First-principles data

Within TASK, an Si₂=N• dangling bond with added F near the polar-face Si3N4/GaN interface (1.8 Å into the amorphous Si3N4 from interface 2, the N face, (000-1), of GaN against Si3N4) (remark: one site in one model; one charge is only metastable; the glass itself may hold the carrier; a lower structure may be missing; the passivant doesn't stay bonded at the defect; the defect moves or rebonds away from this site; the carrier is trapped on other atoms nearby; the same calculation in HSE06 missed its lab check) is found to have a +1/-1 trap level above the GaN valence band edge of 0.12 eV.
the N_O centre near the interface of Al2SiO5-capped GaN(0001) (0.8 Å into the amorphous Al2SiO5 from interface 1, the Ga face, (0001), of GaN against Al2SiO5, at a site bonded to 2 Al + 1 Ga) was studied in HSE06 hybrid DFT (remark: one site in one model; one charge is only metastable; the glass itself may hold the carrier; not converged with the cell's size; this method missed its lab check), where its +3/+2 trap level above the GaN valence band edge equals -0.22 eV, its depth of the (+3/+2) level below the GaN conduction band minimum equals 3.43 eV, its defect level (+3/+2) above E_V of a-Al2SiO5 equals 0.58 eV and its trap depth below the conduction band of amorphous Al2SiO5, +3/+2 transition equals 5.14 eV.
a V_N–H pair near the SiO2/GaN heterointerface on the polar faces (3.9 Å into the GaN from interface 1, the Ga face, (0001), of GaN against SiO2) was studied in TASK (remark: one site in one model; the passivant doesn't stay bonded at the defect; the same calculation in HSE06 missed its lab check), where its +2/0 trap level above the GaN valence band edge equals 1.69 eV.
a Ga-site vacancy with H added, near the interface of Al2O3 on GaN(0001) (0.8 Å into the GaN from interface 1, the Ga face, (0001), of GaN against Al2O3) was studied in TASK (remark: one site in one model; one charge is only metastable; includes a wider rearrangement of the stack; a broken-symmetry spin state; the same calculation in HSE06 missed its lab check), where its +1/0 trap level above the GaN valence band edge equals -0.24 eV.
Ga vacancy point defect near the junction of GaN(0001) and Al0.25Ga0.75N lattice-coherent with it in the plane (1.6 Å into the GaN from interface 2, the N face, (000-1), of GaN against Al0.25Ga0.75N, at a site bonded to 4 N) was studied in r2SCAN meta-GGA (remark: one site in one model; a metastable level in HSE06; the defect moves or rebonds away from this site; the same calculation in HSE06 missed its lab check), where its +3/+2 trap level above the GaN valence band edge equals 0.43 eV.
Within HSE06 hybrid DFT, an O vacancy near the interface of HfO2 on GaN(0001) (0.8 Å into the amorphous HfO2 from interface 1, the Ga face, (0001), of GaN against HfO2, at a site bonded to 1 Ga + 2 Hf) (remark: one site in one model; a metastable level; includes a wider rearrangement of the stack; not converged with the cell's size; a lower structure may be missing; this method missed its lab check) is found to have a +2/+1 trap level above the GaN valence band edge of 2.02 eV, a depth of the (+2/+1) level below the GaN conduction band minimum of 1.19 eV, a defect level (+2/+1) above E_V of a-HfO2 of 3.03 eV and a trap depth below the conduction band of amorphous HfO2, +2/+1 transition of 2.53 eV.